DFT results

platinum [Fm-3m], I interstitial defect, at 1 bar I2, assuming no compound formation; PBEsol on rescaled r2SCAN geometries (remark: not checked against measurements; run without spin, though r2SCAN would give the crystal moments; the small cell strains the interstitial, raising its energy); base-10 logarithm of the solid solubility of iodine at 100 °C in atoms per matrix atom: -107.7; base-10 logarithm of the solid solubility of iodine at 400 °C in atoms per matrix atom: -61.6; base-10 logarithm of the solid solubility of iodine at 800 °C in atoms per matrix atom: -40.2
tungsten [Pm-3n], I interstitial defect, p(HI) = p(H₂) = 1 bar, assuming no compound formation; RPBE on rescaled r2SCAN geometries (remark: not checked against measurements; the small cell strains the interstitial, raising its energy); base-10 logarithm of the solid solubility of iodine at 100 °C in atoms per matrix atom: -164.6; base-10 logarithm of the solid solubility of iodine at 400 °C in atoms per matrix atom: -93.6; base-10 logarithm of the solid solubility of iodine at 800 °C in atoms per matrix atom: -60.6